Computed values

Compound  Symmetry  Theory  Refractive index at 589 nm (across c)  Refractive index at 589 nm (along c)
Mo2WSe2S4  P3m1  r2SCAN+rVV10 shifted to the HSE06 gap  4.53  3.17